DFT results

| Compound | System | Method | Remark | Result |
|---|---|---|---|---|
| bare Ru(0001) surface | reaction Hf(NMe2)4 → C8H23HfN4* + H* (by C-H scission; Hf(NMe2)4 = tetrakis(dimethylamido)hafnium) at a full inhibitor layer of 3-hexyne (bound by hexyne → C6H9* + ½ H2; 3.2 per nm²), less one molecule per cell,, supercell area of 1.57 nm² | r2SCAN+rVV10 | - | transition-state C–H distance (reacting atoms) 1.67 angstrom; transition-state H–Ru distance (reacting atoms) 1.72 angstrom; transition-state C–Ru distance (reacting atoms) 2.44 angstrom |
| Mo_5 cluster on monolayer WSe2 | adsorption only, no surface reaction | r2SCAN+rVV10 | this method missed its lab check | energy of the heaped or upright form less the flat-lying form -1.65 eV |